DFT results

trigonal Pb₂Bi₂S₅ (space group P3̄m1), P3̄m1 ordering, 0% unlike pairs by PET-OMAD-S (machine-learned potential) (remark: doubtful: it includes the strain energy of another functional's geometry) → energy relative to the P-3m1 order with 29% unlike pairs 131.6 meV/atom
trigonal Ge₂Sb₂Se₅ (space group P3m1) by MACE-MPA-0 (machine-learned potential) (remark: doubtful: it includes the strain energy of another functional's geometry) → energy relative to the P-3m1 order with 29% unlike pairs 34.33 meV/atom
trigonal Ge₂Bi₂S₅ (space group P3m1), P3m1 ordering, 21% unlike pairs by LAK (remark: doubtful: it includes the strain energy of another functional's geometry) → energy relative to the P-3m1 order with 29% unlike pairs 71.95 meV/atom
Sn2In2Te5 (space group P3m1), P3m1 order with 21% unlike pairs by rMS-RPBEl (remark: doubtful: it includes the strain energy of another functional's geometry) → energy relative to the P-3m1 order with 29% unlike pairs 0.832 meV/atom